Computed values

r2SCAN predicts that Zn2Ni6C (P4/mmm) has an average volume per atom of 10.6 Å3/atom. r2SCAN predicts that TcAl7Ag7HF32 (P1) (remark: the magnetic order is undecided) has a net spin moment of 0.04 Bohr magnetons per atom.